DFT results

Calculations on Heusler MnFe2Al in Fm-3m with DFT-LDA (remark: not the ground state; doubtful) yield a mean density of states in a window of roughly ±0.2 eV centred on EF of 0.626 states/eV per atom and a degree of spin polarisation around EF of 85.61 %.
Calculations on Fe2OSe in No. 123 with DFT-LDA (remark: not the ground state) yield a cell volume per atom of 12 Å³/atom.
Calculations on MgZn3Cd2O6 in No. 8 with GGA-PBE yield a calculated minimum direct band gap of 0.582 eV.
Calculations on In2AlAs3 in No. 119 with GW (G0W0@PBE) yield a calculated minimum direct band gap of 0.938 eV.
Calculations on NiZnN2Cl2 in No. 38 (at 2 GPa) with rev-vdW-DF2 yield a maximum first-shell bond length around chlorine of 2.300 Å and a volumetric strain of -4.077 %.
With GGA-PBE, we obtain for WRu2Al in No. 225 (remark: without LO-TO splitting) a highest phonon wavenumber at q = 0 (without LO–TO splitting) of 302 cm-1.
Calculations on PtCo2Ni in No. 156 (-2.4% axial strain along [1-100] at fixed cross-section) with GGA-PBE yield a magnetic moment per atom of 1.1 μB per atom.
With GGA-PBE, we obtain for RbGeBr2I in No. 123 a ΔEf of -1.1 eV atom⁻¹.